Calculated properties

6-layer stack of BN in Ab Bc Ca Ab Bc Ab stacking, atomic planes listed from the bottom, A/B/C for anions and a/b/c for cations by HSE06 on r2SCAN+rVV10 geometries (remark: not checked against measurements) => VBM at K relative to the vacuum level above -6.270 eV, layer-projected weight of the valence band maximum (VBM) on layer 1 from the bottom 100 %, layer-projected weight of the valence band maximum (VBM) on layer 2 from the bottom 0.00 %, layer-projected weight of the valence band maximum (VBM) on layer 3 from the bottom 0.00 %, layer-projected weight of the valence band maximum (VBM) on layer 4 from the bottom 0.00 %, layer-projected weight of the valence band maximum (VBM) on layer 5 from the bottom 0.00 %
bilayer of ZrSSe (Se-Zr-S from the bottom) on ZrSe2 in AbC BaC stacking, bottom-up stacking notation, uppercase anions, strained into a commensurate 1×1 cell by r2SCAN+rVV10 (remark: not checked against measurements) => valence band maximum at the Γ point with respect to the top-surface vacuum level -5.908 eV, layer-projected weight of the valence band maximum (VBM) on layer 1 from the bottom 99 %, layer-projected weight of the valence band maximum (VBM) on layer 2 from the bottom 1 %, conduction band minimum at M relative to the top vacuum level -5.180 eV, layer-resolved CBM weight (layer 1, numbered bottom to top) 99 %, layer-resolved CBM weight (layer 2, numbered bottom to top) 1 %
2D TaOF2 (monolayer, NbOI2 prototype), energy-minimized from a polar starting model by DFT (LDA) (remark: not checked against measurements; rough, as the gap is nearly or fully closed; it has no polar well) => valence band edge referenced to the upper vacuum level -5.744 eV, conduction band edge E_c relative to the vacuum level on the upper side -5.649 eV
bilayer of HfSSe (Se-Hf-S from the bottom) on HfS2 in AbC BaC stacking, bottom-up stacking notation, uppercase anions, strained into a commensurate 1×1 cell by rev-vdW-DF2 with spin-orbit coupling (remark: not checked against measurements) => valence band maximum at the Γ point with respect to the top-surface vacuum level -5.714 eV, layer-projected weight of the valence band maximum (VBM) on layer 1 from the bottom 0.00 %, layer-projected weight of the valence band maximum (VBM) on layer 2 from the bottom 100 %, conduction band minimum at M relative to the top vacuum level -5.390 eV, layer-resolved CBM weight (layer 1, numbered bottom to top) 98 %, layer-resolved CBM weight (layer 2, numbered bottom to top) 2 %
bilayer of CdI2-type ZnBr2 on ZrSe2 in parallel AbC BcA stacking (sites lettered from the bottom), bottom-up stacking notation, uppercase anions, strained into a commensurate 1×1 cell by r2SCAN+rVV10 (remark: not checked against measurements) => valence band maximum at the Γ point with respect to the top-surface vacuum level -5.868 eV, layer-projected weight of the valence band maximum (VBM) on layer 1 from the bottom 100 %, layer-projected weight of the valence band maximum (VBM) on layer 2 from the bottom 0.00 %, conduction band minimum at M relative to the top vacuum level -5.134 eV, layer-resolved CBM weight (layer 1, numbered bottom to top) 100 %, layer-resolved CBM weight (layer 2, numbered bottom to top) 0.00 %
a bilayer of ZrSSe (Se-Zr-S from the bottom) on GaSe in AbbA CbA stacking, sites lettered from the bottom, anions in capitals, strained to a common lattice by rev-vdW-DF2 with spin-orbit coupling (remark: not checked against measurements) => vacuum-aligned VBM (upper-side vacuum as zero, at 0.14 of the Γ-to-K path) -5.853 eV, layer-projected weight of the valence band maximum (VBM) on layer 1 from the bottom 79 %, layer-projected weight of the valence band maximum (VBM) on layer 2 from the bottom 21 %, conduction band minimum at M relative to the top vacuum level -5.317 eV, layer-resolved CBM weight (layer 1, numbered bottom to top) 1 %, layer-resolved CBM weight (layer 2, numbered bottom to top) 99 %
6-layer WSe2 stack with AbA CaC AbA BcB CaC AbA stacking, atomic planes listed from the bottom, A/B/C for anions and a/b/c for cations by optB86b-vdW (remark: not checked against measurements) => valence band edge referenced to the upper vacuum level -5.128 eV, conduction band edge E_c relative to the vacuum level on the upper side -4.119 eV
a bilayer of α-In2Se3-type Al2Te3 (fourfold side up) on α-In2Se3-type Al2Te3 (fourfold side down) in AbBcA BcAaB stacking, sites lettered from the bottom, anions in capitals by HSE06 on r2SCAN+rVV10 geometries (remark: not checked against measurements) => VBM energy at 0.30 of the Γ→M path referenced to the vacuum level above -4.564 eV, layer-projected weight of the valence band maximum (VBM) on layer 1 from the bottom 50 %, layer-projected weight of the valence band maximum (VBM) on layer 2 from the bottom 50 %, conduction band edge position E_c relative to the upper vacuum level, at 0.87 of the way from the zone center to M -3.200 eV, layer-resolved CBM weight (layer 1, numbered bottom to top) 50 %, layer-resolved CBM weight (layer 2, numbered bottom to top) 50 %
monolayer MgBr2 on monolayer SnSe2 (parallel, AbC AbC stacking), bottom-up stacking notation, uppercase anions, strained into a commensurate 1×1 cell by DFT (LDA) (remark: not checked against measurements) => valence band edge referenced to the upper vacuum level -5.931 eV, conduction band edge E_c relative to the vacuum level on the upper side -5.225 eV
a bilayer of GaSe-type GaInS2 (S-Ga-In-S from the bottom) on SnS2 in AbC AbbA stacking, sites lettered from the bottom, anions in capitals, strained to a common lattice by HSE06 on r2SCAN+rVV10 geometries (remark: not checked against measurements) => vacuum-aligned VBM (upper-side vacuum as zero, at 0.28 of the Γ-to-K path) -7.116 eV, layer-projected weight of the valence band maximum (VBM) on layer 1 from the bottom 8 %, layer-projected weight of the valence band maximum (VBM) on layer 2 from the bottom 92 %, conduction band minimum at M relative to the top vacuum level -5.428 eV, layer-resolved CBM weight (layer 1, numbered bottom to top) 98 %, layer-resolved CBM weight (layer 2, numbered bottom to top) 2 %
a bilayer of GaSe-type GaInS2 (S-Ga-In-S from the bottom) on ZrS2 in AbC AccA stacking, sites lettered from the bottom, anions in capitals, strained to a common lattice by HSE06 on r2SCAN+rVV10 geometries (remark: not checked against measurements) => vacuum-aligned VBM (upper-side vacuum as zero, at 0.21 of the Γ-to-K path) -7.087 eV, layer-projected weight of the valence band maximum (VBM) on layer 1 from the bottom 11 %, layer-projected weight of the valence band maximum (VBM) on layer 2 from the bottom 89 %, conduction band minimum at M relative to the top vacuum level -5.534 eV, layer-resolved CBM weight (layer 1, numbered bottom to top) 99 %, layer-resolved CBM weight (layer 2, numbered bottom to top) 1 %
WSSe/WSSe bilayer (AbA BcB, bottom layer S-W-Se, top layer Se-W-S, both read upward), out-of-plane pressure of 4 GPa, stacking labeled bottom to top, anions in uppercase by rev-vdW-DF2 (remark: not checked against measurements) => valence band edge referenced to the upper vacuum level -5.750 eV, conduction band edge E_c relative to the vacuum level on the upper side -4.496 eV